Q: What does PET-OMat-S (machine-learned potential) give for In3Ag5 (space group Amm2)?
A: The polycrystalline shear modulus in the Voigt-Reuss-Hill approximation is 18.63 GPa, the E_VRH is 50.89 GPa, the Γ-point frequency of the computational cell's topmost phonon branch is 146.9 cm^-1, the enthalpy of mixing ΔH_mix with respect to pure P63/mmc silver and P63/mmc indium is -35.04 meV/atom, the isotropic Poisson ratio (VRH) is 0.366 and the polycrystalline longitudinal elastic wave velocity v_l is 3.088 km/s.

Task: estimate the DFT (PBEsol) result for the Pd-Pt-Cu compound Pd₃PtCu₄ (space group Im3̄m).
Answer: polycrystalline shear modulus in the Voigt-Reuss-Hill approximation 49.95 GPa, E_VRH 138.1 GPa, Γ-point frequency of the computational cell's topmost phonon branch 245.7 cm^-1, PdCu–PtCu mixing energy (Pm3̄m endmembers as reference) -8.366 meV/atom and isotropic Poisson ratio (VRH) 0.382

Task: estimate the PET-OMAD-S+D3(BJ) (machine-learned potential) result for ordered WS₁.₅Te₀.₅ (space group C2/m).
Answer: polycrystalline shear modulus in the Voigt-Reuss-Hill approximation 38.38 GPa, E_VRH 98.43 GPa and isotropic Poisson ratio (VRH) 0.282

Q: What does PET-OMat-S (machine-learned potential) give for strontium cobalt phosphide (SrCo₅P₂) (space group Immm)?
A: The polycrystalline shear modulus in the Voigt-Reuss-Hill approximation is 76.35 GPa, the E_VRH is 193.4 GPa, the Γ-point frequency of the computational cell's topmost phonon branch is 440.1 cm^-1, the isotropic Poisson ratio (VRH) is 0.266, the polycrystalline longitudinal elastic wave velocity v_l is 5.870 km/s and the polycrystalline shear wave velocity is 3.312 km/s.